Calculated properties

Ga₆FeY₂, (111)-oriented film, approximately 15 Å thick, indexed in the unit cell of the ordered structure by hybrid DFT (HSE06) => calculated band gap 0.00 eV
Al₃PdSr (100) surface in I4mm, film 13.0 angstroms in thickness by mBEEF => calculated band gap 0.00 eV
Mo₂TaC₂ in C2/m by HSE12 => calculated band gap 0.00 eV
PtRh₂Ir (101̄0) surface in R3̄m, film 7.8 angstroms in thickness by DFT (PBEsol) => calculated band gap 0.00 eV